DFT results

According to r2SCAN, Ba₄CoI₂O₁₂ in R3̄m has an E(VB) − E(VB−1) in the spin channel of the valence-band maximum of 0.01 eV.
According to r2SCAN, BaGaIrO6 in P312 has an E(VB) − E(VB−1) in the spin channel of the valence-band maximum of 0.01 eV.
At the r2SCAN level, AcScO₂S in P4mm shows an in-plane (ab) hole effective mass of 0.94 m₀ and a hole effective mass along the c axis of 3.2 m₀.
At the r2SCAN level, CaPt₂Si in P6₂22 shows a minimum platinum–silicon bond distance d_min of 2.32 angstrom and a minimum calcium–platinum bond distance d_min of 3.12 angstrom.
According to r2SCAN+rVV10, Cd₃ZnTe₄ in I4̄2m has an effective mass of electrons of 0.10 m₀.
According to r2SCAN+rVV10, C₁₀H₁₀Cl₂N₆O₂Zn in P2₁/m has a m*_DOS (electrons) of 5.1 m₀, an effective density of states in the conduction band at 300 K of 2.9e+20 per cm³, an energy separation to the next conduction band of 0.00 eV, a hole effective mass mp* of 5.1 m₀, a hole density-of-states effective mass of 8.9 m₀ and a valence-band effective DOS at 300 K of 6.7e+20 per cm³.
At the r2SCAN level, Nd3Si2O8Cl in Pnma shows a Nd 5d orbital occupancy per atom of 1.2, a Nd 5d-band center vs. VBM (occupied states) of -2.78 eV, a Si 3p orbital occupancy per atom of 0.9, a Si 3p-band center vs. VBM (occupied states) of -3.75 eV, an O 2p orbital occupancy per atom of 5.0 and an O 2p-band center vs. VBM (occupied states) of -2.16 eV.
At the r2SCAN level, Ti₃Si in I4̄ shows a free-carrier plasma frequency of 1.49 eV, a root mean square (RMS) electron velocity on the Fermi surface of 1.26 ×10⁵ m/s, a bulk resistivity × electron mean free path of 30.5 ×10⁻¹⁶ Ω m², a plasma frequency along the direction where it is lowest of 1.31 eV, a maximum plasma frequency of 1.79 eV and a resistivity × MFP along the best axis of 21.2 ×10⁻¹⁶ Ω m².
At the r2SCAN level, SrPdIn₂ in Cmcm shows a strontium 4d density of states at the Fermi energy per eV per strontium atom of 0.32, a palladium 4d density of states at the Fermi energy per eV per palladium atom of 0.16, an indium 5s density of states at the Fermi energy per eV per indium atom of 0.064 and an indium 5p density of states at the Fermi energy per eV per indium atom of 0.43.
At the r2SCAN+rVV10 level, As₂SeS₂ in P2₁/c shows an effective mass of electrons of 0.58 m₀.
According to r2SCAN, Y2CuGa in P4/mmm has a spectral extent of optical hyperbolicity of 0.00 eV and an average interband ε₂ between 800 and 2500 nm of 23.
According to r2SCAN+rVV10, Sc₅Bi₄ in I4/m has a calculated bandgap energy of 0.00 eV.
At the r2SCAN level, PdPt3Cu2 in Fddd shows a palladium 4d density of states at the Fermi energy per eV per palladium atom of 1.14, a platinum 5d density of states at the Fermi energy per eV per platinum atom of 1.21 and a copper 3d density of states at the Fermi energy per eV per copper atom of 0.35.
According to r2SCAN, Gd₃Cu₄Sn₄ in Immm has a calculated bandgap energy of 0.00 eV.
At the r2SCAN+U level, CaV(BO₃)₂ in P1̄ shows an effective mass of electrons at an angle of 2° to the crystallographic b axis of 2.3 m₀, an electron effective mass me* at 26° to [101̄] of 5.3 m₀ and an electron effective mass at 17° from the normal to the ab plane of 13 m₀.
At the r2SCAN level, Zr₂IrPt in Pmc2₁ shows a calculated Eg^SOC of 0.00 eV.